Hf2Si2O5N2 (amorphous), reaction Hf-O + H2O → Hf-OH + H-O of one molecule with one Hf-O bond, at one Hf–O bond (2.02 Å) chosen for its low-lying transition state, where the attacked Hf has 3 O and 2 N neighbors and the leaving O has 3 Hf, at 122° and 133° to the bond
functional: r2SCAN+rVV10
remark: barely checked against measurements; a learned potential made the glass; other bonds change too; probably about 0.2 eV too low, to judge by coupled cluster on molecules; the search is unsure in glasses with a metal; the attacked bond doesn't fully break
transition-state energy (relative to the free gas and the empty glass): -0.99 eV
activation barrier (from the molecule's lowest state beside the bond): 0.84 eV

a-SiC:H (42 at.% H, Si40C44H60), reaction Si-CH3 + HF → Si-F + CH4 of one molecule with one Si-CH3 bond, at one typical 1.86 Å bond of the attacked SiC4 unit, leaving-group C attached to 3 H and 1 Si, its other bonds at 107°, 113° and 114° to this one
functional: PBE0-D3(BJ) on r2SCAN+rVV10 geometries
remark: barely checked against measurements; the glass is a bond-switching model; other bonds change too; probably about 0.2 eV too low, to judge by coupled cluster on molecules
transition-state energy (relative to the free gas and the empty glass): 1.80 eV
activation barrier (from the molecule's lowest state beside the bond): 1.82 eV

amorphous SiO2 film surface with an areal OH density of 4.1/nm², reaction [CH3O3S]* + Ru(EtCp)2 → EtCp* + [CH3O3S]Ru(EtCp) (Ru(EtCp)2 = bis(ethylcyclopentadienyl)ruthenium) at a full inhibitor layer of methanesulfonic acid (bound by MeSO3H + OH* → CH3SO3* + H2O; 3.4 per nm²), supercell area of 1.45 nm²
functional: ωB97M-V//r2SCAN+rVV10
remark: not checked against measurements; from a constrained structure, not a true saddle; one patch of a glass that a learned potential made; the constraint may raise the top; the slab has a lower form
transition-state energy (relative to the separated reactants): 2.87 eV
activation barrier (from the adsorbed state): 3.74 eV

amorphous HfO2 film surface with an areal OH density of 6.7/nm², reaction O-H* + Ru(EtCp)2 → O-Ru(EtCp)* + EtCpH (Ru(EtCp)2 = bis(ethylcyclopentadienyl)ruthenium) at a full inhibitor layer of trimethoxy(propyl)silane (bound by Si(nPr)(OMe)3 + H* → SiC5H13O2* + CH4O; 2.5 per nm²), supercell area of 1.19 nm²
functional: r2SCAN+rVV10
remark: not checked against measurements; from a constrained structure, not a true saddle; one patch of a glass that a learned potential made
transition-state energy (relative to the separated reactants): 3.93 eV
activation barrier (from the adsorbed state): 4.68 eV
shift of the transition-state energy by the inhibitor (inhibited less uninhibited surface, each at its best site): 3.25 eV

bare W(110) surface, reaction Ru(tmm)(CO)3 → Ru(tmm)(CO)2* + CO* (Ru(tmm)(CO)3 = tricarbonyl(trimethylenemethane)ruthenium) at a full inhibitor layer of butanal (bound by butanal → C4H7O* + ½ H2; 4.0 per nm²), less one molecule per cell,, supercell area of 1.48 nm²
functional: r2SCAN+rVV10
remark: not checked against measurements; the inhibitors move aside, over an unknown barrier; the top may be a constrained point on the way into the layer
transition-state energy (relative to the separated reactants): 0.03 eV
shift of the transition-state energy by the inhibitor (inhibited less uninhibited surface, each at its best site): 5.76 eV

a-Si:H with C_H = 10 at.% (simulation cell: H12Si108), reaction Si-Si + HF → Si-F + H-Si of one molecule with one Si-Si bond, attack on Si with 4 Si neighbours at one 2.49 Å bond chosen for a low-lying transition state, the departing Si having 4 Si neighbours at 82°, 111° and 132° to the bond
functional: r2SCAN on r2SCAN+rVV10 geometries
remark: barely checked against measurements; a learned potential made the glass; other bonds change too; some cells of the glass have a lower form; probably about 0.2 eV too low, to judge by coupled cluster on molecules; the highest of 2 saddles
transition-state energy (relative to the free gas and the empty glass): 0.73 eV

hydroxylated monoclinic ZrO2(-111) facet bearing 4.5 bridging OH groups per square nanometer, reaction O-H* + Hf(NMe2)4 → O-Hf(NMe2)3* + HNMe2 (Hf(NMe2)4 = tetrakis(dimethylamido)hafnium) at a full inhibitor layer of aniline (bound by aniline + OH* → C6H6N* + H2O; 2.3 per nm²), less one molecule per cell,, supercell area of 1.33 nm²
functional: optB88-vdW//r2SCAN+rVV10
remark: not checked against measurements; other bonds change too
transition-state energy (relative to the separated reactants): -2.04 eV
shift of the transition-state energy by the inhibitor (inhibited less uninhibited surface, each at its best site): 0.18 eV
reaction energy (from the separated reactants to the adsorbed products): -2.09 eV
reaction energy (from the separated reactants to the separated products): -2.27 eV

amorphous Nb2O5, reaction Nb-O + H2O → Nb-OH + H-O of one molecule with one Nb-O bond, lowest found in a search over such bonds
functional: PBE0-D3(BJ) on r2SCAN+rVV10 geometries
remark: barely checked against measurements; a learned potential made the glass; probably about 0.2 eV too low, to judge by coupled cluster on molecules; the search is unsure in glasses with a metal; the molecule may have easier ways to react; the attacked bond doesn't fully break
transition-state energy (relative to the free gas and the empty glass): -0.23 eV